{"compound": "tetragonal K₄Mg₃F₁₀ (potassium magnesium fluoride)", "space_group": "I4/mmm", "method": "DFT (r2SCAN)", "average atomic basin volume of potassium from Bader analysis [Å3]": 17.8, "average atomic basin volume of magnesium from Bader analysis [Å3]": 4.4, "average atomic basin volume of fluorine from Bader analysis [Å3]": 14.4}
{"compound": "YAg6Al4", "space_group": "P-6m2", "method": "DFT (r2SCAN)", "average atomic basin volume of yttrium from Bader analysis [Å3]": 17.7, "average atomic basin volume of silver from Bader analysis [Å3]": 22.7, "average atomic basin volume of aluminum from Bader analysis [Å3]": 11.4}
{"compound": "trigonal Li₂CeBr₆ (lithium cerium bromide)", "space_group": "P3̄1c", "method": "r2SCAN+rVV10", "average atomic basin volume of lithium from Bader analysis [Å3]": 3.9, "average atomic basin volume of cerium from Bader analysis [Å3]": 18.5, "average atomic basin volume of bromine from Bader analysis [Å3]": 37.9}
{"compound": "tetragonal YCu₄In₆ intermetallic", "space_group": "I4̄2m", "method": "DFT (r2SCAN)", "average atomic basin volume of yttrium from Bader analysis [Å3]": 18.0, "average atomic basin volume of copper from Bader analysis [Å3]": 14.9, "average atomic basin volume of indium from Bader analysis [Å3]": 23.8}
{"compound": "Y3CoAl3Ge2", "space_group": "P-62m", "method": "DFT (r2SCAN)", "average atomic basin volume of yttrium from Bader analysis [Å3]": 15.6, "average atomic basin volume of cobalt from Bader analysis [Å3]": 24.8, "average atomic basin volume of aluminum from Bader analysis [Å3]": 13.7, "average atomic basin volume of germanium from Bader analysis [Å3]": 29.8}
{"compound": "monoclinic RbAgPaTe₃ (rubidium silver protactinium telluride)", "space_group": "P2₁/m", "method": "r2SCAN+rVV10", "average atomic basin volume of rubidium from Bader analysis [Å3]": 29.1, "average atomic basin volume of silver from Bader analysis [Å3]": 22.1, "average atomic basin volume of protactinium from Bader analysis [Å3]": 23.2, "average atomic basin volume of tellurium from Bader analysis [Å3]": 45.6}
{"compound": "trigonal Nb₃TeAt₇", "space_group": "P3m1", "method": "r2SCAN+rVV10", "average atomic basin volume of niobium from Bader analysis [Å3]": 16.8, "average atomic basin volume of tellurium from Bader analysis [Å3]": 35.2, "average atomic basin volume of astatine from Bader analysis [Å3]": 41.8}
{"compound": "HfPdCuAl", "space_group": "F-43m", "method": "DFT (r2SCAN)", "average atomic basin volume of hafnium from Bader analysis [Å3]": 13.3, "average atomic basin volume of palladium from Bader analysis [Å3]": 22.4, "average atomic basin volume of copper from Bader analysis [Å3]": 16.1, "average atomic basin volume of aluminum from Bader analysis [Å3]": 10.3}